Computed values

Cl6 K1 Pa1 Tl1 [P3̄1c]
functional: r2SCAN+rVV10
average QTAIM atomic volume of K: 21.7 Å^3
average QTAIM atomic volume of Tl: 33.2 Å^3
average QTAIM atomic volume of Pa: 19.7 Å^3
average QTAIM atomic volume of Cl: 36.0 Å^3

H6 Li4 Os1 [R3̄c]
functional: DFT (r2SCAN)
average QTAIM atomic volume of Li: 3.7 Å^3
average QTAIM atomic volume of Os: 21.1 Å^3
average QTAIM atomic volume of H: 10.3 Å^3

NbV2C2 [R-3m]
functional: DFT (r2SCAN)
average QTAIM atomic volume of Nb: 10.8 Å^3
average QTAIM atomic volume of V: 11.4 Å^3
average QTAIM atomic volume of C: 11.1 Å^3

Nb1 Ru5 Ti6 [Immm]
functional: DFT (r2SCAN)
average QTAIM atomic volume of Ti: 9.6 Å^3
average QTAIM atomic volume of Nb: 17.7 Å^3
average QTAIM atomic volume of Ru: 20.5 Å^3

Mg2CoGe [P63/mmc]
functional: DFT (r2SCAN)
average QTAIM atomic volume of Mg: 6.7 Å^3
average QTAIM atomic volume of Co: 26.6 Å^3
average QTAIM atomic volume of Ge: 24.7 Å^3

Co2 In1 Nb2 Sb1 [I4̄2d]
functional: DFT (r2SCAN)
average QTAIM atomic volume of Nb: 15.6 Å^3
average QTAIM atomic volume of Co: 15.2 Å^3
average QTAIM atomic volume of In: 20.0 Å^3
average QTAIM atomic volume of Sb: 22.4 Å^3

C1 S1 Ti1 Zr1 [P6₃mc]
functional: DFT (r2SCAN)
average QTAIM atomic volume of Zr: 12.4 Å^3
average QTAIM atomic volume of Ti: 9.0 Å^3
average QTAIM atomic volume of C: 14.3 Å^3
average QTAIM atomic volume of S: 20.3 Å^3

As2 Br12 Cs5 [R3̄m]
functional: r2SCAN+rVV10
average QTAIM atomic volume of Cs: 37.3 Å^3
average QTAIM atomic volume of As: 15.2 Å^3
average QTAIM atomic volume of Br: 37.1 Å^3

Cs3Li2ScBr8 [P-3m1]
functional: r2SCAN+rVV10
average QTAIM atomic volume of Cs: 40.0 Å^3
average QTAIM atomic volume of Li: 3.8 Å^3
average QTAIM atomic volume of Sc: 10.3 Å^3
average QTAIM atomic volume of Br: 43.6 Å^3

ordered LaSn₂.₅Ge₀.₅ [I4mm]
functional: DFT (r2SCAN)
average QTAIM atomic volume of La: 23.0 Å^3
average QTAIM atomic volume of Sn: 28.8 Å^3
average QTAIM atomic volume of Ge: 26.6 Å^3

Au1 C2 Sc4 Si1 [P6̄m2]
functional: DFT (r2SCAN)
average QTAIM atomic volume of Sc: 10.3 Å^3
average QTAIM atomic volume of Au: 27.4 Å^3
average QTAIM atomic volume of Si: 27.9 Å^3
average QTAIM atomic volume of C: 17.7 Å^3

Ca2 O6 Rh1 V1 [P2₁/c]
functional: DFT (r2SCAN)
average QTAIM atomic volume of Ca: 11.0 Å^3
average QTAIM atomic volume of Rh: 11.2 Å^3
average QTAIM atomic volume of V: 6.2 Å^3
average QTAIM atomic volume of O: 11.6 Å^3

C₁₆H₈Br₂N₂ [Cc]
functional: r2SCAN+rVV10
average QTAIM atomic volume of C: 10.4 Å^3
average QTAIM atomic volume of H: 6.2 Å^3
average QTAIM atomic volume of N: 22.7 Å^3
average QTAIM atomic volume of Br: 33.4 Å^3

Al1 Cu6 Sr1 [Immm]
functional: DFT (r2SCAN)
average QTAIM atomic volume of Sr: 19.5 Å^3
average QTAIM atomic volume of Cu: 16.9 Å^3
average QTAIM atomic volume of Al: 9.6 Å^3

Ag3 La2 Mg1 [P3̄m1]
functional: DFT (r2SCAN)
average QTAIM atomic volume of La: 23.8 Å^3
average QTAIM atomic volume of Mg: 9.5 Å^3
average QTAIM atomic volume of Ag: 31.1 Å^3

Ga6 Hf1 Zn1 [P4/mmm]
functional: DFT (r2SCAN)
average QTAIM atomic volume of Hf: 15.4 Å^3
average QTAIM atomic volume of Zn: 14.3 Å^3
average QTAIM atomic volume of Ga: 17.4 Å^3

Ca1 Fe1 Nb1 O7 Zr1 [C2/c]
functional: r2SCAN+U
average QTAIM atomic volume of Ca: 11.6 Å^3
average QTAIM atomic volume of Fe: 8.2 Å^3
average QTAIM atomic volume of Zr: 10.2 Å^3
average QTAIM atomic volume of Nb: 8.8 Å^3
average QTAIM atomic volume of O: 13.3 Å^3

Ag1 Mg4 Pd2 [R3̄m]
functional: DFT (r2SCAN)
average QTAIM atomic volume of Mg: 6.9 Å^3
average QTAIM atomic volume of Pd: 37.5 Å^3
average QTAIM atomic volume of Ag: 24.8 Å^3

NbMn2Pd9 [P4/mmm]
functional: DFT (r2SCAN)
average QTAIM atomic volume of Nb: 12.5 Å^3
average QTAIM atomic volume of Mn: 11.1 Å^3
average QTAIM atomic volume of Pd: 16.2 Å^3

Cu1 F4 Zn1 [C2/c]
functional: r2SCAN+U
average QTAIM atomic volume of Cu: 9.7 Å^3
average QTAIM atomic volume of Zn: 8.8 Å^3
average QTAIM atomic volume of F: 12.4 Å^3

La2Cu4ZnSi3 [P-4m2]
functional: DFT (r2SCAN)
average QTAIM atomic volume of La: 20.8 Å^3
average QTAIM atomic volume of Cu: 15.1 Å^3
average QTAIM atomic volume of Zn: 15.1 Å^3
average QTAIM atomic volume of Si: 18.5 Å^3

Cl6 In1 Pb1 Rb1 [P3̄1c]
functional: r2SCAN+rVV10
average QTAIM atomic volume of Rb: 28.9 Å^3
average QTAIM atomic volume of Pb: 24.9 Å^3
average QTAIM atomic volume of In: 13.6 Å^3
average QTAIM atomic volume of Cl: 35.3 Å^3

Ba3Ce2PaP6 [C2/m]
functional: r2SCAN+rVV10
average QTAIM atomic volume of Ba: 27.8 Å^3
average QTAIM atomic volume of Ce: 21.0 Å^3
average QTAIM atomic volume of Pa: 21.0 Å^3
average QTAIM atomic volume of P: 33.1 Å^3

B1 C3 Cr6 [Amm2]
functional: DFT (r2SCAN)
average QTAIM atomic volume of Cr: 8.9 Å^3
average QTAIM atomic volume of B: 10.0 Å^3
average QTAIM atomic volume of C: 9.6 Å^3